{"compound": "spinel Y2MgS4", "space_group": "Fd-3m", "method": "PET-OMat-S+D3(BJ) (machine-learned potential)", "aggregate compressional wave velocity VP [km s⁻¹]": 5.472, "speed of sound (shear waves, polycrystal) [km s⁻¹]": 2.709, "Debye temperature from elastic constants [K]": 313.6}
{"compound": "ordered AlP0.5As0.5", "space_group": "R3m", "system": "(11-20) surface, thickness t = 7.9 Å", "method": "HSEsol", "conduction band minimum below the vacuum level [eV]": 4.19}
{"compound": "Ge2 Pd12 Si3 Zr1", "space_group": "P-6", "method": "PET-OMAD-S (machine-learned potential)", "formation energy [eV/atom]": -0.69}
{"compound": "Cu3Al2", "space_group": "C2/m", "system": "(001) surface, 8.5 Å film", "method": "DFT-PBE", "remark": "doubtful: it includes the strain energy of another functional's geometry", "specific surface energy [J/m2]": 1.41}
{"compound": "Mo1 S1 Se1", "space_group": "P-3m1", "system": "atomically thin sheet, thickness 1 layer", "method": "r²SCAN+rVV10", "remark": "doubtful: it includes the strain energy of another functional's geometry", "formation energy [eV/atom]": -0.82}
{"compound": "Fe1 Mn1", "space_group": "P4/mmm", "system": "(110) surface, thickness t = 5.1 Å", "method": "DFT-PBE", "remark": "doubtful: it includes the strain energy of another functional's geometry", "specific surface energy [J/m2]": 3.52}
{"compound": "Ge5 Si1", "space_group": "P3m1", "system": "(11-20) surface, 8.1 Å thick hydrogen-passivated film", "method": "DFT-HSE06", "ionisation energy [eV]": 4.94}
{"compound": "LiPdO6Cl", "space_group": "P312", "system": "neutral Pd interstitial, 27-atom cell", "method": "DFT-PBE", "displacement d_max of the most displaced host atom [Å]": 0.520}